Computed values

| Crystal | Functional | Remark | Rate per path of the adatom exchange mechanism with a surface-layer atom at 25 °C [s⁻¹] | Rate per path of the adatom exchange mechanism with a surface-layer atom at 100 °C [s⁻¹] | Rate per path of the adatom exchange mechanism with a surface-layer atom at 250 °C [s⁻¹] | Rate per path of the adatom exchange mechanism with a surface-layer atom at 400 °C [s⁻¹] |
|---|---|---|---|---|---|---|
| single Zn adatom on 1 ML pseudomorphic Zn/Cu(100) | transition-state theory on RPBE with r2SCAN+rVV10's prefactor | not checked against measurements; the added element's arrangement is assumed; the prefactor is assumed, and may be tenfold off; only a scale, as the barrier is under 3 kT | 7e+11 | 9.9e+11 | 1.5e+12 | 1.8e+12 |